Calculated properties

Calculations on HfO2 (Pmn2_1) with r2SCAN meta-GGA (remark: doubtful) yield an electron effective mass m* of 1.12 m_e. Calculations on Mg4Ru2CuAg (P4/mmm) (2/2 superlattice) with HSE12s yield a mean density of states in a window of roughly ±0.4 eV centred on EF of 0.336 states/eV per atom. With r2SCAN meta-GGA, we obtain for V3Cr3Au2 (R32) (1/1 superlattice) a magnetic moment per atom of 0.43 Bohr magnetons per atom. With HSE06 hybrid DFT, we obtain for AlGaN2 (P3m1) (2 + 2 superlattice) a cell volume per atom of 10.9 Å3/atom. With SCAN+rVV10, we obtain for Sb3TeS (P2/m) (1 + 1 superlattice) a mean density of states in a window of roughly ±0.4 eV centred on EF of 0.414 states/eV per atom. With HSE06 hybrid DFT, we obtain for ordered Si0.5Ge0.5O2 (P222_1) (2/2 superlattice) a mean Ge–neighbor distance (4 nearest neighbors) of 1.728 Å. Calculations on NbCo4Cu (F-43m) with OFR2 yield a calculated bandgap of 0.00 eV. Calculations on D022 TaAl3 (I4/mmm) with DFT (PBEsol) yield a formation energy from the elements of -0.32 eV atom⁻¹. Experiment gives it a formation enthalpy of -95.3 kJ/mol (298 K, Knudsen effusion mass spectrometry).